Calculated properties

compound & method & remark & segregation energy referenced to the solute's lowest-energy site in bulk Ir (negative values favor segregation) [eV] \\
\hline
grain boundary diffusion of Th along the Σ3(111)[11̄0] symmetric tilt boundary of fcc Ir & DFT-PBEsol & the same calculation in r2SCAN missed its lab check & -0.21 \\